| formula | case | functional | remark | result |
|---|---|---|---|---|
| amorphous SiO2 with 4.1 OH per nm² | reaction O-H* + Mo(C6H6)2 → O-Mo(C6H6)(C6H6·H)* at a full inhibitor layer of acetic acid (bound by AcOH + OH* → C2H3O2* + H2O; 3.4 per nm²), 1.45 nm² cell | optB88-vdW//r²SCAN+rVV10 | not checked against measurements; one patch of a glass that a learned potential made; the slab has a lower form | surface reaction barrier starting from the adsorbed state 2.55 eV |
| H-covered Si(110) surface, apart from the reacting sites | reaction CH3* + H* → CH4(g) (recombinative desorption) at two bonded surface atoms (Si-CH3 and Si-H), A = 1.25 nm² per surface cell | HSE06-D3(BJ)//r²SCAN+rVV10 with a ωB97M-V cluster correction | r2SCAN+rVV10 missed its lab check on barriers | activation barrier relative to the start of the reaction pathway 3.26 eV; ΔE‡_rev (adsorbed products) 1.40 eV |
| Si₀.₅Ge₀.₅(100)-2×1 with one H saturating the dangling bond of each dimer atom | etch step (*Ge)(*GeH)(*Si)Si(OH) + H2O(g) → (*Ge)(*GeH)Si(OH)2 + *SiH (H2O breaking the Si-Si back bond), Si site with initial bond lengths Si–O 1.66 Å, Si–Si 2.36 Å, Si–Ge 2.40 and 2.47 Å, cleavage of the 2.36 Å bond, 1.22 nm² surface cell | HSE06-D3(BJ)//r²SCAN+rVV10 with a ωB97M-V cluster correction | r2SCAN+rVV10 missed its lab check on barriers; one random arrangement of the alloy | E_act (adsorbed reactants → TS) 1.62 eV; saddle-point energy relative to the separated-reactant asymptote 1.16 eV; E_a,rev 1.69 eV |
| amorphous Si₃N₄ with surface densities of 4.3 NH₂ and 4.3 NH per nm² | reaction NH2* + PhSH → SPh* + NH3 (PhSH = benzenethiol), A = 1.16 nm² per cell | optB88-vdW//r²SCAN+rVV10 | r2SCAN+rVV10 missed its lab check on barriers; a lower path may exist; its edge-sharing tetrahedra may be unusually reactive; one patch of a glass that a learned potential made; the slab has a lower form | surface reaction barrier starting from the adsorbed state 0.95 eV; ΔE‡ relative to the separated reactants 0.04 eV |